Simulation summary

| Formula | Space group | Case | Functional | Shortest Pd–Si bond length, q = +1 [angstrom] | Δr(Pd) from the lattice site, q = +1 [angstrom] | Shortest Pd–Si bond length, q = 0 [angstrom] | Δr(Pd) from the lattice site, q = 0 [angstrom] | Shortest Pd–Si bond length, q = -1 [angstrom] | Δr(Pd) from the lattice site, q = -1 [angstrom] |
|---|---|---|---|---|---|---|---|---|---|
| GeSi₃ | P4̄m2 | Pd-for-Ge substitution (Pd_Ge), alloy with an ordered atomic arrangement | DD-RSH-CAM | 2.36 | 0.06 | 2.34 | 0.05 | 2.32 | 0.02 |